Calculated properties

Crystal & Case & Functional & Remark & Result \\
\hline
amorphous In-Ga oxide (In:Ga = 2:1) & In atom (bonded to 6 O at 2.05 to 2.44 Å), defect-free, quenched sample 2 & r²SCAN with semicore states & such values missed their lab check, which had only other elements; a learned potential made the glass & ¹¹⁵In NMR quadrupolar coupling parameter C_Q -240 MHz \\
low-density a-InGaZnO$_{4}$ (ρ = 5.24 g/cm³) & In atom (bonded to 5 O at 2.06 to 2.27 Å) (the lower in coupling of 2 such), undefected host, quenched structure no. 5 & r²SCAN with semicore states & such values missed their lab check, which had only other elements; a learned potential made the glass & ¹¹⁵In NMR quadrupolar coupling parameter C_Q 118 MHz \\
amorphous In-Ga-Zn-O (In:Ga:Zn = 4:2:3) & In atom (bonded to 6 O; 2.58 Å from the defect) at an O vacancy holding two H (charge +2; as one H on metal and a hydroxyl; the missing O was bonded to 3 In and 1 Zn; nearest metals In at 2.0 Å, Zn at 2.1 Å, In at 2.3 Å, In at 2.7 Å and Ga at 3.1 Å) & HSE06 on r²SCAN geometries & such values missed their lab check, which had only other elements; a learned potential made the glass & ¹¹⁵In NMR quadrupolar coupling parameter C_Q 284 MHz \\
amorphous In-Ga-Zn-O (In:Ga:Zn = 3:1:1) & In atom (bonded to 5 O and 1 H; to 5 O without the defect; 2.00 Å from the defect) at an O vacancy holding one H (charge -1; as H on metal; the missing O was bonded to 2 In and 1 Zn; nearest metals Ga at 1.1 Å, Zn at 1.8 Å, Zn at 2.0 Å, In at 3.3 Å and Zn at 3.4 Å) & r2SCAN & such values missed their lab check, which had only other elements; a learned potential made the glass; it may ionize in a larger cell; metals trap two of the electrons, and in HSE06 such forms are almost never as stable as charge +1; the sign means little, as η is near 1 & ¹¹⁵In NMR quadrupolar coupling parameter C_Q -133 MHz; asymmetry parameter η of the electric field gradient tensor 0.97 \\
amorphous indium-gallium oxide (1:1 In:Ga) & In atom (with a share of the trapped electrons; neighbours O at 2.14, 2.20, 2.31, 2.52 and 2.54 Å; nearest metal In at 3.04 Å; 2.67 Å from the defect) at interstitial H (charge -1; as a hydroxyl; nearest metals In at 2.4 Å, Ga at 2.5 Å, In at 2.5 Å, In at 2.7 Å and Ga at 3.0 Å) & LAK on r²SCAN geometries & such values missed their lab check, which had only other elements; a learned potential made the glass; metals trap two of the electrons, and in HSE06 such forms are almost never as stable as charge +1; includes a lasting rearrangement of the glass; the sign means little, as η is near 1 & ¹¹⁵In NMR quadrupolar coupling parameter C_Q -303 MHz; asymmetry parameter η of the electric field gradient tensor 0.94 \\
amorphous In-Ga-Zn oxide (In:Ga:Zn = 2:1:1) & In atom (bonded to 5 O; 3.36 Å from the defect) at interstitial H (charge +1; as a hydroxyl; nearest metals Ga at 2.3 Å, Zn at 2.5 Å, In at 2.7 Å, Ga at 2.7 Å and Zn at 2.8 Å) & LAK on r²SCAN geometries & such values missed their lab check, which had only other elements; a learned potential made the glass & ¹¹⁵In NMR quadrupolar coupling parameter C_Q 92 MHz \\
amorphous indium-gallium oxide (3:1 In:Ga) & In atom (bonded to 6 O at 2.07 to 2.54 Å), undefected host, quenched structure no. 1 & HSE06 on r²SCAN geometries & such values missed their lab check, which had only other elements; a learned potential made the glass; the sign means little, as η is near 1 & ¹¹⁵In NMR quadrupolar coupling parameter C_Q -213 MHz \\
amorphous In-Ga-Zn-O (In:Ga:Zn = 5:1:3) & In atom (bonded to 6 O; 3.97 Å from the defect) at an O vacancy holding two H (charge +2; as one H on metal and a hydroxyl; the missing O was bonded to 2 In and 1 Zn; nearest metals In at 2.0 Å, In at 2.1 Å, Zn at 2.3 Å, In at 3.2 Å and Zn at 3.3 Å) & HSE06 on r²SCAN geometries & such values missed their lab check, which had only other elements; a learned potential made the glass & ¹¹⁵In NMR quadrupolar coupling parameter C_Q 125 MHz \\
amorphous indium-zinc oxide (1:1 In:Zn) & In atom (bonded to 5 O; to 6 O without the defect; 2.69 Å from the defect) at an O vacancy (charge 0; the missing O was bonded to 3 In; nearest metals In at 1.8 Å, In at 1.9 Å, In at 2.7 Å, Zn at 3.0 Å and Zn at 3.3 Å) & r2SCAN & such values missed their lab check, which had only other elements; a learned potential made the glass & ¹¹⁵In NMR quadrupolar coupling parameter C_Q 169 MHz; asymmetry parameter η of the electric field gradient tensor 0.76 \\
In$_{2}$O$_{3}$ in the amorphous state & In atom (bonded to 5 O; 2.17 Å from the defect) at an O vacancy (charge +2; the missing O was bonded to 4 In; nearest metals In at 2.1 Å, In at 2.2 Å, In at 2.3 Å, In at 2.7 Å and In at 3.5 Å) & LAK on r²SCAN geometries & such values missed their lab check, which had only other elements; a learned potential made the glass; the structure isn't a minimum in HSE06; includes a lasting rearrangement of the glass & ¹¹⁵In NMR quadrupolar coupling parameter C_Q -151 MHz \\
amorphous In-Ga-Zn oxide (In:Ga:Zn = 10:1:1) & In atom (bonded to 4 O at 1.98 to 2.09 Å), defect-free, quenched sample 3 & r²SCAN with semicore states & such values missed their lab check, which had only other elements; a learned potential made the glass & ¹¹⁵In NMR quadrupolar coupling parameter C_Q -297 MHz \\
amorphous In-Ga-Zn oxide (In:Ga:Zn = 3:1:2) & In atom (bonded to 5 O; 2.90 Å from the defect) at interstitial H (charge +1; as a hydroxyl; nearest metals Zn at 2.5 Å, Ga at 2.5 Å, In at 2.6 Å, In at 2.8 Å and In at 2.9 Å) & LAK on r²SCAN geometries & such values missed their lab check, which had only other elements; a learned potential made the glass & ¹¹⁵In NMR quadrupolar coupling parameter C_Q -311 MHz \\